{"formula": "CaLaZnNbO6", "sg": "P1", "xc": "r²SCAN", "lowest optical-branch frequency at the BZ center (negative for an imaginary mode) [1/cm]": 55.75, "average ε_∞": 4.699, "mean long-wavelength refractive index": 2.168}